First-principles data

Au₄Cr (space group I4/m, tetragonal), (110) facet, 9.3 Å thick
functional: RPBE
calculated energy gap: 0.00 eV

AlInO₃ (space group R3m, rhombohedral), V(In)[0], 35 atoms per supercell, pure elements as reference
functional: PBE+D3(BJ)
remark: doubtful: it includes the strain energy of another functional's geometry
defect formation enthalpy ΔHf: 8.07 eV